Crystal; Space group; System; Functional; Remark; Result
cassiterite (SnO2); -; vanadium dopant on a Sn site, charge 0, spin 1/2, about D2h symmetry, nucleus: Sn with 6 O at 2.06 to 2.08 Å, 3.7 Å from the atom with the most spin, mean of 4 alike; r²SCAN on HSE06 geometries; the isotropic part lacks core polarization; "a_iso(¹¹⁹Sn) -119 MHz; ¹¹⁹Sn dipolar hyperfine coupling T (A∥ = a_iso + 2T) -3.23 MHz"
clean p(2×2)-reconstructed Si0.5Ge0.5(100) surface with asymmetric dimers; -; "surface Si atom (bonded to 2 Si and Ge, and to Cl of the adsorbate; 0.7 Å below the adsorbate-free surface's top heavy atom) beside intact adsorbed ZrCl4, surface coverage 0.82 nm⁻²"; HSE06 ΔSCF on r²SCAN+rVV10 geometries; "its lab check passed, but had no case like this; one random arrangement of the alloy"; "binding energy E_b of the silicon 2p3/2 level with respect to the vacuum level of the surface without adsorbates (calibrated to one measured line) 104.96 eV; Si 2p3/2 BE shift from the substrate signal 0.74 eV"
hydroxylated α-quartz SiO2(10-10) with 7.6 vicinal silanols nm⁻²; -; "etch step (*O)2SiF2 + HF(g) → (*O)SiF3 + *OH (HF breaking the Si-O back bond; once the site has reacted with 1 HF), simulation cell of 1.31 nm²"; transition-state theory on HSE06-D3(BJ)//r²SCAN+rVV10 with a ωB97M-V cluster correction; r2SCAN+rVV10 missed its lab check on barriers; "decadic logarithm of the barrier-crossing frequency per vacant site in s⁻¹ from the gas at 1 Torr and 250 °C -6.8; decadic logarithm of the barrier-crossing frequency per vacant site in s⁻¹ from the gas at 1 Torr and 600 °C -3.1; log10 of the rate constant in s⁻¹ for passage from the adsorbed state through the TS at 25 °C -14.7; log10 of the rate constant in s⁻¹ for passage from the adsorbed state through the TS at 250 °C -3.1; log10 of the rate constant in s⁻¹ for passage from the adsorbed state through the TS at 600 °C 3.1"
IrO(chd)* → IrO* + chd* on the Ir(100) surface; -; chd: 1,3-cyclohexadiene; r²SCAN+rVV10//rev-vdW-DF2; "the same calculation in rev-vdW-DF2 missed its lab check; the barrier may be far too high, as the path may not begin at the reactant's lowest pose; DFT didn't follow the whole path; the saddle is mainly another motion than the bond's breaking"; activation barrier relative to the adsorbed reactant 1.31 eV
zinc-blende ZnSe; F-43m, #216; Re_Zn, Δμ_Re = 0 eV, Δμ_Zn = 0 eV, relative to the elemental phases; r²SCAN with HSE06 band edges; "the defect may not keep this charge in a larger cell; an unsure finite-size correction; not checked against measurements"; formation energy at the VBM for charge state +4 3.30 eV
monoclinic Al7BN8; Cm, #8; Ce_B, ordered structure, atoms exchanged with the bulk elements; HSE06; "not converged with the cell's size; a hybrid suits this metal reservoir poorly; not checked against measurements"; formation energy at the VBM for charge state -2 7.87 eV
a single W adatom at a close-packed step of Rh(100); -; -; transition-state theory on RPBE with PBEsol's prefactor; "the same calculation in r2SCAN+rVV10 missed its lab check on barriers; the adatom is metastable, as it's lower once it enters or rearranges the surface"; "hopping rate per path for step descent at 25 °C 5.2e-22 s⁻¹; hopping rate per path for step descent at 100 °C 3e-15 s⁻¹; hopping rate per path for step descent at 250 °C 1.6e-07 s⁻¹; hopping rate per path for step descent at 400 °C 0.0030 s⁻¹"
H interstitial at the coincidence-site-lattice interface between B20 CoSi(001) and Ti-terminated TiN(111); -; one solute per 1.15 nm² of interface, lattice-matched at 6:15 surface cells with a 0° twist, mismatch strain of 1.5% and -2.4% taken up by TiN; r2SCAN; "not checked against measurements; an idealized interface, with no sites tried inside the TiN; r2SCAN probably overstates its magnetism; the host has moments that may be an artifact; the interface was relaxed in a higher electronic state"; segregation energy for the energetically preferred site, interstitial solute in bulk CoSi as reference (negative = stable segregation) -1.20 eV